HSE06+D3 predicts that tetradymite-type Sb2Te2Se (temperature: 300) (remark: k-mesh untested) has a κ_L along the highest-κ_L direction (BTE, HSE06, 300 K) of 3.19 W/mK, an average isotopically pure lattice thermal conductivity at room temperature (BTE, HSE06) of 2.37 W/mK, a phonon thermal conductivity along a at room temperature from the BTE with HSE06 force constants of 3.19 W/mK, a lattice thermal conductivity κ_b at room temperature from HSE06 BTE calculations of 3.19 W/mK and a lattice part of the thermal conductivity parallel to c at room temperature (Boltzmann transport theory, HSE06 hybrid DFT) of 0.70 W/mK.
r²SCAN gives In5Y3O12 [Ia-3d, no. 230] a bulk modulus B of 141 GPa.
r2SCAN+rVV10 gives Sb8Te9 [R-3m, no. 166] a Γ_4ph/Γ_total of heat-carrying phonons at room temperature (r2SCAN, BTE) of 10.8 %.
r2SCAN+U gives olivine ScLiGeO4 a shear elastic modulus of 63 GPa and a modulus of elasticity of 157 GPa.
HSE06 gives Mg3SeS2 [P-3m1, no. 164] a calculated direct gap E_g^dir of 3.93 eV.
HSE06+D3 gives Th2RhBr2 [R-3m, no. 166] a calculated VBM–CBM gap of 0.00 eV.
r²SCAN predicts that hexagonal GaInO3 has a shear elastic modulus of 83 GPa and a modulus of elasticity of 219 GPa.
rev-vdW-DF2 gives CuHf [Cmcm, no. 63] a mass per unit volume of 11.99 g/cc, a formation energy ΔE_cp relative to the most competing phases of 53 meV atom⁻¹ and a N(E_F) of 0.89 per eV per atom.